1. monoclinic Zn2Cd2Se3Te in Pm, no. 6: SevenNet-l3i5 (machine-learned potential) ΔH_f -0.57 eV per atom
2. Ca2RuN2 in I4/mmm: GGA-PBEsol ΔH_f -0.65 eV per atom
3. hexagonal Hf2PdN (hafnium palladium nitride) in P6_3/mmc, no. 194: PET-MAD-S 1.6 (machine-learned potential) ΔH_f -1.18 eV per atom
4. A15 Mo3Al in Pm-3n: HSE ΔH_f -0.25 eV per atom
5. tetragonal intermetallic TaRh2Zn in I4/mmm, no. 139: PET-OMat-S (machine-learned potential) ΔH_f -0.58 eV per atom
6. triclinic Al2Si2S3O3 in P1, no. 1: GGA-PBEsol ΔH_f -1.70 eV per atom
7. Cd2HgZn2S5 in R3m: MACE-MPA-0 (machine-learned potential) ΔH_f -0.58 eV per atom
8. tetragonal Ba2Mg2As2O in I4/mmm, no. 139: LAK (remark: doubtful: it includes the strain energy of another functional's geometry) ΔH_f -1.52 eV per atom